Computed values

r²SCAN run on •N≡Ga2Al dangling bond with an added H, near the interface of Si₃N₄ on polar-face Al₀.₂₅Ga₀.₇₅N, in the Al₀.₂₅Ga₀.₇₅N, 1.0 Å away from interface 2 with Si₃N₄, nitrogen face (0001̄) (remark: one site in one model; the defect moves or rebonds away from this site; a lower structure may be missing; not checked against measurements) finished: binding energy (positive if bound) relative to interstitial H 5.8 Å into the Al₀.₂₅Ga₀.₇₅N, Fermi level at mid-gap of Al₀.₂₅Ga₀.₇₅N = 1.29 eV, H trapping energy relative to the H interstitial 5.8 Å into Al₀.₂₅Ga₀.₇₅N (positive = bound), EF = EC of Al₀.₂₅Ga₀.₇₅N = 0.77 eV